DFT results

non-crystalline In–Ga–Zn oxide with [In]:[Ga]:[Zn] = 2:1:2, Zn atom (bonded to 4 O; 3.40 Å from the defect) at an O vacancy holding one H (charge +1; as H on metal; the missing O was bonded to 2 In and 1 Ga; nearest metals In at 2.0 Å, Ga at 2.0 Å, In at 2.1 Å, Ga at 3.2 Å and Zn at 3.6 Å) by DFT (r2SCAN) (remark: not checked against measurements; a learned potential made the glass; includes a lasting rearrangement of the glass; without the cell's charged background, about 0.2 eV higher per unit of positive charge; with the core hole its sign may differ) → ΔEB(Zn 1s, initial state) with respect to the pristine-film Zn average 0.18 eV, Zn 1s BE shift (initial state only, same atom, defective minus pristine) -0.11 eV
HfO2 (space group Pca21), La on Hf's site next to interstitial H, charge -1, spin 1/2, about C1 symmetry, nucleus: O with 4 Hf at 2.13 to 2.23 Å and 1 H at 2.30 Å, 2.3 Å from the atom with the most spin by hybrid DFT (HSE06) (remark: this charge is never the stable one; the electron may be partly the host's own) → principal component of A(¹⁷O) with the smallest absolute value -8.75 MHz, ¹⁷O A-tensor eigenvalue of intermediate magnitude -8.84 MHz, ¹⁷O HFC principal value Aii (greatest in magnitude) -27.1 MHz, core-polarisation term of the isotropic ¹⁷O HFCC 4.68 MHz